We ran HSE06 on r2SCAN geometries on a Ga atom (bonded to 4 O at 1.76 to 1.96 Å) in amorphous Ga-Zn-O with Ga:Zn = 1:1 (defect-free, melt-quenched sample 2) (remark: such values missed their lab check; a learned potential made the glass) and found that its nuclear quadrupole coupling constant C_Q of ⁷¹Ga is 28.0 MHz.
When a Ga atom (bonded to 4 O at 1.82 to 1.88 Å) in amorphous multicomponent oxide with In, Ga and Zn cations in a mole ratio of 1:1:2 (defect-free, melt-quenched sample 5) is calculated with DFT (r2SCAN) (remark: such values missed their lab check; a learned potential made the glass), the nuclear quadrupole coupling constant C_Q of ⁷¹Ga is -11.1 MHz and the quadrupolar asymmetry is 0.54.
When a Ga atom (bonded to 4 O; 3.18 Å from the defect) at interstitial H (charge -1; as H on metal; nearest metals Zn at 1.7 Å, In at 1.9 Å, Zn at 2.8 Å, Zn at 2.9 Å and Zn at 3.2 Å) in amorphous multicomponent oxide with In, Ga and Zn cations in a mole ratio of 1:3:6 is calculated with DFT (r2SCAN) (remark: such values missed their lab check; a learned potential made the glass; usually not the lowest form at this charge), the nuclear quadrupole coupling constant C_Q of ⁷¹Ga is -9.0 MHz and the quadrupolar asymmetry is 0.83.
When a Ga atom (bonded to 4 O; to 5 O without the defect; 3.90 Å from the defect) at interstitial H (charge +1; as a hydroxyl; nearest metals In at 2.4 Å, Ga at 2.5 Å, In at 2.6 Å, Ga at 3.0 Å and Ga at 3.4 Å) in amorphous In-Ga-O with In:Ga = 1:5 is calculated with HSE06 on r2SCAN geometries (remark: such values missed their lab check; a learned potential made the glass), the nuclear quadrupole coupling constant C_Q of ⁷¹Ga is 16.5 MHz.
When a Ga atom (bonded to 5 O; 3.77 Å from the defect) at interstitial H (charge -1; as a hydroxyl; nearest metals Zn at 2.5 Å, Zn at 2.5 Å, In at 2.6 Å, Ga at 2.7 Å and Ga at 2.9 Å) in amorphous InGaZnO4 with a low mass density of 5.53 g cm⁻³ is calculated with HSE06 on r2SCAN geometries (remark: such values missed their lab check; a learned potential made the glass; metals trap two of the electrons, and in HSE06 such forms are almost never as stable as charge +1), the nuclear quadrupole coupling constant C_Q of ⁷¹Ga is 21.1 MHz.
We ran LAK on r2SCAN geometries on a Ga atom (bonded to 5 O at 1.83 to 2.15 Å) (the higher in coupling of 2 such) in Ga2O3 with an amorphous structure (defect-free, melt-quenched sample 2) (remark: such values missed their lab check; a learned potential made the glass; the sign means little, as η is near 1) and found that its nuclear quadrupole coupling constant C_Q of ⁷¹Ga is 12.4 MHz.
We ran LAK on r2SCAN geometries on a Ga atom (bonded to 4 O; 3.34 Å from the defect) at interstitial H (charge -1; as a hydroxyl; nearest metals In at 2.7 Å, In at 2.7 Å, Ga at 2.9 Å, In at 3.0 Å and In at 3.0 Å) in amorphous In-Ga-O with In:Ga = 1:1 (remark: such values missed their lab check; a learned potential made the glass; metals trap two of the electrons, and in HSE06 such forms are almost never as stable as charge +1) and found that its nuclear quadrupole coupling constant C_Q of ⁷¹Ga is -16.4 MHz.
We ran HSE06 on r2SCAN geometries on a Ga atom (bonded to 4 O at 1.84 to 1.89 Å) in amorphous multicomponent oxide with In, Ga and Zn cations in a mole ratio of 1:4:1 (defect-free, melt-quenched sample 1) (remark: such values missed their lab check; a learned potential made the glass) and found that its nuclear quadrupole coupling constant C_Q of ⁷¹Ga is -7.5 MHz.
We ran LAK on r2SCAN geometries on a Ga atom (bonded to 4 O; 3.11 Å from the defect) at interstitial H (charge -1; as H on metal; nearest metals Zn at 1.7 Å, In at 2.0 Å, In at 2.6 Å, Zn at 3.0 Å and Ga at 3.1 Å) in amorphous multicomponent oxide with In, Ga and Zn cations in a mole ratio of 1:2:1 (remark: such values missed their lab check; a learned potential made the glass; usually not the lowest form at this charge) and found that its nuclear quadrupole coupling constant C_Q of ⁷¹Ga is 11.8 MHz.
We ran DFT (r2SCAN) on a Ga atom (bonded to 4 O; 3.74 Å from the defect) at an O vacancy (charge 0; the missing O was bonded to 2 In and 2 Zn; nearest metals Zn at 1.6 Å, Zn at 1.9 Å, In at 2.1 Å, In at 2.5 Å and Ga at 3.4 Å) in amorphous multicomponent oxide with In, Ga and Zn cations in a mole ratio of 2:1:1 (remark: such values missed their lab check; a learned potential made the glass) and found that its nuclear quadrupole coupling constant C_Q of ⁷¹Ga is 18.4 MHz and its quadrupolar asymmetry is 0.15.
When a Ga atom (bonded to 4 O at 1.80 to 1.93 Å) (the higher in coupling of 2 such) in amorphous Ga-Zn-O with Ga:Zn = 2:1 (defect-free, melt-quenched sample 2) is calculated with HSE06 on r2SCAN geometries (remark: such values missed their lab check; a learned potential made the glass), the nuclear quadrupole coupling constant C_Q of ⁷¹Ga is 13.5 MHz.
We ran HSE06 on r2SCAN geometries on a Ga atom (bonded to 4 O at 1.82 to 1.88 Å) in amorphous multicomponent oxide with In, Ga and Zn cations in a mole ratio of 2:2:1 (defect-free, melt-quenched sample 7) (remark: such values missed their lab check; a learned potential made the glass) and found that its nuclear quadrupole coupling constant C_Q of ⁷¹Ga is 16.9 MHz.
We ran DFT (r2SCAN) on a Ga atom (bonded to 4 O; 3.74 Å from the defect) at an O vacancy holding one H (charge -1; as H on metal; the missing O was bonded to 3 In and 1 Ga; nearest metals Ga at 1.3 Å, In at 1.7 Å, In at 2.6 Å, In at 2.6 Å and In at 3.7 Å) in amorphous In-Ga oxide (In:Ga = 3:1) (remark: such values missed their lab check; a learned potential made the glass; metals trap two of the electrons, and in HSE06 such forms are almost never as stable as charge +1) and found that its nuclear quadrupole coupling constant C_Q of ⁷¹Ga is 21.4 MHz and its quadrupolar asymmetry is 0.75.
We ran LAK on r2SCAN geometries on a Ga atom (neighbours O at 1.81, 1.87 and 1.87 Å; H at 1.60 Å; nearest metal Zn at 3.04 Å; 1.6 Å from the defect) at an O vacancy holding two H (charge +2; as one H on metal and a hydroxyl; the missing O was bonded to 2 In, 1 Ga and 1 Zn; nearest metals Ga at 1.8 Å, In at 2.2 Å, Zn at 2.5 Å, In at 2.5 Å and In at 3.6 Å) in amorphous multicomponent oxide with In, Ga and Zn cations in a mole ratio of 2:3:1 (remark: such values missed their lab check; a learned potential made the glass) and found that its nuclear quadrupole coupling constant C_Q of ⁷¹Ga is 14.2 MHz and its quadrupolar asymmetry is 0.81.
When a Ga atom (bonded to 4 O; 2.97 Å from the defect) at interstitial H (charge +1; as a hydroxyl; nearest metals Zn at 2.4 Å, Zn at 2.5 Å, In at 2.8 Å, Ga at 3.0 Å and In at 3.1 Å) in amorphous multicomponent oxide with In, Ga and Zn cations in a mole ratio of 2:1:2 is calculated with DFT (r2SCAN) (remark: such values missed their lab check; a learned potential made the glass), the nuclear quadrupole coupling constant C_Q of ⁷¹Ga is -10.4 MHz and the quadrupolar asymmetry is 0.30.
We ran HSE06 on r2SCAN geometries on a Ga atom (with a share of the trapped electrons; neighbours O at 1.90, 1.90 and 1.96 Å; H at 1.86 Å; nearest metal Ga at 2.43 Å; 1.58 Å from the defect) at an O vacancy holding one H (charge -1; as H on metal; the missing O was bonded to 3 Ga; nearest metals Ga at 1.6 Å, Ga at 1.8 Å, Ga at 2.1 Å, Ga at 3.4 Å and Ga at 3.4 Å) in amorphous Ga-Zn-O with Ga:Zn = 5:1 (remark: such values missed their lab check; a learned potential made the glass; metals trap two of the electrons, and in HSE06 such forms are almost never as stable as charge +1) and found that its nuclear quadrupole coupling constant C_Q of ⁷¹Ga is -21.2 MHz and its quadrupolar asymmetry is 0.12.
When a Ga atom (bonded to 4 O at 1.82 to 1.93 Å) in amorphous multicomponent oxide with In, Ga and Zn cations in a mole ratio of 1:1:4 (defect-free, melt-quenched sample 3) is calculated with HSE06 on r2SCAN geometries (remark: such values missed their lab check; a learned potential made the glass), the nuclear quadrupole coupling constant C_Q of ⁷¹Ga is 13.5 MHz.
When a Ga atom (bonded to 5 O; 3.78 Å from the defect) at an O vacancy holding one H (charge +1; as H on metal; the missing O was bonded to 3 In and 1 Zn; nearest metals In at 2.1 Å, In at 2.3 Å, Zn at 2.3 Å, In at 2.4 Å and Zn at 3.2 Å) in amorphous multicomponent oxide with In, Ga and Zn cations in a mole ratio of 4:2:3 is calculated with LAK on r2SCAN geometries (remark: such values missed their lab check; a learned potential made the glass; the sign means little, as η is near 1), the nuclear quadrupole coupling constant C_Q of ⁷¹Ga is -7.3 MHz.
We ran LAK on r2SCAN geometries on a Ga atom (bonded to 4 O at 1.82 to 1.89 Å) (the lower in coupling of 2 such) in amorphous multicomponent oxide with In, Ga and Zn cations in a mole ratio of 1:3:2 (defect-free, melt-quenched sample 2) (remark: such values missed their lab check; a learned potential made the glass; the sign means little, as η is near 1) and found that its nuclear quadrupole coupling constant C_Q of ⁷¹Ga is 9.7 MHz.
When a Ga atom (bonded to 4 O at 1.82 to 1.90 Å) in amorphous multicomponent oxide with In, Ga and Zn cations in a mole ratio of 5:1:3 (defect-free, melt-quenched sample 2) is calculated with HSE06 on r2SCAN geometries (remark: such values missed their lab check; a learned potential made the glass), the nuclear quadrupole coupling constant C_Q of ⁷¹Ga is 17.3 MHz.
When a Ga atom (bonded to 5 O at 1.88 to 2.00 Å) in amorphous multicomponent oxide with In, Ga and Zn cations in a mole ratio of 4:1:1 (defect-free, melt-quenched sample 2) is calculated with LAK on r2SCAN geometries (remark: such values missed their lab check; a learned potential made the glass), the nuclear quadrupole coupling constant C_Q of ⁷¹Ga is 7.5 MHz.